Q: What does PBE give for CoZnO2 in Cm (remark: doubtful: it includes the strain energy of another functional's geometry)?
A: The heat of formation is -0.97 eV per atom.

Task: estimate the PBEsol result for SnSi3Ge4 in P3m1.
Answer: heat of formation 0.07 eV per atom

Q: What does PBEsol give for κ-AlCo3C in Pm-3m?
A: The heat of formation is -0.27 eV per atom.

Q: What does vdW-DF-cx give for AlFeLa2O6 in P4/mmm (remark: doubtful: it includes the strain energy of another functional's geometry)?
A: The heat of formation is -3.06 eV per atom.

Q: What does PBEsol give for Pb2SeSO6 in Pm?
A: The heat of formation is -1.25 eV per atom.

Q: What does MACE-MPA-0+D3(BJ) (machine-learned potential) give for AlGaSc2O6 in R3?
A: The heat of formation is -3.17 eV per atom.

Task: estimate the r²SCAN result for PbHgSSe in P3m1 (remark: doubtful: it includes the strain energy of another functional's geometry).
Answer: heat of formation -0.30 eV per atom

Q: What does LDA give for LiCsClI in R3m?
A: The heat of formation is -1.78 eV per atom.

Task: estimate the MACE-MPA-0 (machine-learned potential) result for AlTiCe2O6 in P4/mmm.
Answer: heat of formation -3.27 eV per atom

Task: estimate the rev-vdW-DF2 result for WNbSe2Te2 in P-6m2.
Answer: heat of formation -0.47 eV per atom

Task: estimate the PBEsol result for Co3Ti3GeSi2 in P-62m.
Answer: heat of formation -0.79 eV per atom

Task: estimate the PBE result for Fe2Y in P6_3/mmc (spins ferromagnetic) (remark: doubtful: it includes the strain energy of another functional's geometry).
Answer: heat of formation -0.03 eV per atom

Task: estimate the PBEsol result for PbHfSr2O6 in Fm-3m.
Answer: heat of formation -2.54 eV per atom

Q: What does PBEsol give for Ru3Si2 in P-6m2?
A: The heat of formation is -0.14 eV per atom.

Q: What does LDA give for WNbCSi in Pmm2?
A: The heat of formation is -0.10 eV per atom.

Task: estimate the PBE+U result for FeCaK2F7 in Imma.
Answer: heat of formation -3.29 eV per atom

Task: estimate the PBEsol result for GaAsS2Se2 in P2/m (remark: doubtful: it includes the strain energy of another functional's geometry).
Answer: heat of formation -0.18 eV per atom

Q: What does LDA give for GaSb3Se2Te4 in Cm (remark: doubtful: the cells may differ in a second way, such as a distortion that only some of them made, so their differences needn't come from the stated change)?
A: The heat of formation is -0.16 eV per atom.

Task: estimate the PBE+D3(BJ) result for SnAl4O8 in C2/m (remark: doubtful: it includes the strain energy of another functional's geometry).
Answer: heat of formation -2.76 eV per atom

Task: estimate the LDA result for high-temperature tetragonal NbPO5 (started as P4/nmm) (remark: doubtful: it includes the strain energy of another functional's geometry).
Answer: heat of formation -2.82 eV per atom

Q: What does MACE-MPA-0+D3(BJ) (machine-learned potential) give for BiSb3Se2Te4 in R3m?
A: The heat of formation is -0.22 eV per atom.

Q: What does PET-OMat-S (machine-learned potential) give for Sn2Cu3Pd3 in R-3m?
A: The heat of formation is -0.23 eV per atom.

Task: estimate the PET-MAD-S 1.6 (machine-learned potential) result for InBiPbTe4 in I-4m2.
Answer: heat of formation -0.26 eV per atom

Q: What does LDA give for Al2InAsSb2 in P3m1?
A: The heat of formation is -0.17 eV per atom.

Task: estimate the LDA result for NbMoCr2Al2C2 in P3m1.
Answer: heat of formation -0.28 eV per atom

Q: What does PBEsol give for PtFe3 in P-4m2?
A: The heat of formation is -0.03 eV per atom.

Q: What does LDA give for AuCl in I4/mmm?
A: The heat of formation is 0.01 eV per atom.
In experiments on AuCl (I41/amd), the formation enthalpy is -35.2 kJ/mol (298 K).

Task: estimate the rev-vdW-DF2 result for SnGeS2 in P2_1/m.
Answer: heat of formation -0.48 eV per atom

Task: estimate the r²SCAN result for AgZn3SbO6 in R-3c (remark: doubtful: it includes the strain energy of another functional's geometry).
Answer: heat of formation -1.26 eV per atom

Task: estimate the SevenNet-0 (machine-learned potential) result for Al2Ge2O5 in P-3m1 (remark: doubtful: it includes the strain energy of another functional's geometry).
Answer: heat of formation -1.72 eV per atom

Task: estimate the PBEsol result for SnGeSi2O8 in Immm.
Answer: heat of formation -2.20 eV per atom

Task: estimate the PBE result for Mg4TeSeS2 in Cm (remark: doubtful: it includes the strain energy of another functional's geometry).
Answer: heat of formation -1.22 eV per atom